With r2SCAN-L, we obtain for Co2VZr3 (Fmm2, No. 42) (remark: doubtful: it includes the strain energy of another functional's geometry) a mixing energy relative to V2Co and Zr2Co in the I4/mcm structure of 94.37 meV atom⁻¹.